Calculated properties

PdCaAs in P6̄m2 / PET-MAD-S 1.6 (machine-learned potential) / E_form -1.1 eV/atom